DFT results

NiSi2Zr [Pmn21]; r2SCAN+rVV10; N(E) within ~0.2 eV of E_F: 0.256 states/eV per atom
Br2MoP2W [P-6m2], under 1 GPa; LDA; N(E) within ~0.2 eV of E_F: 0.867 states/eV per atom